formula  case  theory  remark  intrinsic coercive field from the path's steepest slope (forward) [MV/cm]  intrinsic coercive field from the path's steepest slope (backward) [MV/cm]
polar orthorhombic (Pca21) ZrO2 with In on 6.25% of the cation sites and Nb on 6.25% of the cation sites  stress-free, one quasi-random Zr28In2Nb2O64 cell, uniform polarization reversal through the tetragonal structure  LDA  the same calculation in r2SCAN+rVV10 missed its lab check; real films switch at far lower fields  9.9  10.5
Hf0.5Zr0.5O2:Pb (Pca2₁, 3.12% cation-site substitution, 1.56% of O sites vacant for charge balance)  zero external stress, single Zr16Hf15PbO63 SQS cell, concerted ferroelectric switching by O migration across the cation layers via Pbcm  LDA  the same calculation in r2SCAN+rVV10 missed its lab check; real films switch at far lower fields  15.5  15.4
ZrO2:Sr (Pca2₁, 3.12% cation-site substitution, 1.56% of O sites vacant for charge balance)  ε = 0% (biaxial), (111) film, Zr31SrO63 SQS supercell, uniform P reversal along the tetragonal-mediated path  LDA  the same calculation in r2SCAN+rVV10 missed its lab check; real films switch at far lower fields  7.7  6.6
polar Pca2₁ phase of ZrO2 with 6.25 cat.% Ti  ε = 0% (biaxial), (001) film, Zr30Ti2O64 SQS supercell, uniform P reversal along the tetragonal-mediated path  GGA-PBEsol  the same calculation in r2SCAN+rVV10 missed its lab check; real films switch at far lower fields  8.1  10.7
polar orthorhombic (Pca21) ZrO2 with Gd on 12.5% of the cation sites, Ti on 6.25% of the cation sites and compensating vacancies on 3.12% of the O sites  stress-free, one quasi-random Zr26Gd4Ti2O62 cell, uniform polarization reversal with oxygen crossing the cation planes, through Pbcm  r²SCAN  the same calculation in r2SCAN+rVV10 missed its lab check; the polar phase is strongly distorted; real films switch at far lower fields  14.7  21.6
Mg-Ti co-doped wurtzite AlN with 16.7% Mg and 16.7% Ti on the cation sites  0 GPa, one Al32Mg8Ti8N48 quasirandom supercell, spatially uniform +P to −P switching through P6_3/mmc  GGA-PBEsol  the same calculation in r2SCAN+rVV10 missed its lab check; real films switch at far lower fields  12.3  12.0
polar orthorhombic (Pca21) Hf0.5Zr0.5O2 with Mg on 3.12% of the cation sites and compensating vacancies on 1.56% of the O sites  (111) film at -1% biaxial strain, one quasi-random Zr16Hf15MgO63 cell, uniform polarization reversal through the tetragonal structure  LDA  the same calculation in r2SCAN+rVV10 missed its lab check; real films switch at far lower fields  10.6  10.1
Na-Ga co-doped wurtzite ZnO with 25% Na and 25% Ga on the cation sites  0 GPa, one Zn24Na12Ga12O48 quasirandom supercell, spatially uniform +P to −P switching through P6_3/mmc  GGA-PBEsol  the same calculation in r2SCAN+rVV10 missed its lab check; real films switch at far lower fields  13.9  13.5
Pca21-phase HfO2 doped with 6.25% La and 6.25% Sc (cation-site basis) and containing 3.12% compensating O vacancies (O-site basis)  zero stress, single Hf28La2Sc2O62 SQS, homogeneous polarization switching via the tetragonal phase  LDA  the same calculation in r2SCAN+rVV10 missed its lab check; the tetragonal structure is no minimum here, so the path may pass by others; real films switch at far lower fields  12.2  8.1
wurtzite GaN with 25% Dy on the cation sublattice  0 GPa, one Ga36Dy12N48 quasirandom supercell, spatially uniform +P to −P switching through P6_3/mmc  r2SCAN+rVV10  this method missed its lab check; real films switch at far lower fields  28.6  26.8
wurtzite ZnO with 66.7% Mg on the cation sublattice  ε = 0% (biaxial), (0001) film, Mg32Zn16O48 SQS supercell, collective wurtzite-to-wurtzite inversion via the layered-hexagonal geometry  r2SCAN+rVV10  this method missed its lab check; real films switch at far lower fields  19.3  19.5
Hf0.5Zr0.5O2:Ca (Pca2₁, 3.12% cation-site substitution, 1.56% of O sites vacant for charge balance)  ε = -2% (biaxial), (001) film, Zr16Hf15CaO63 SQS supercell, uniform P reversal along the tetragonal-mediated path  LDA  the same calculation in r2SCAN+rVV10 missed its lab check; real films switch at far lower fields  9.0  7.2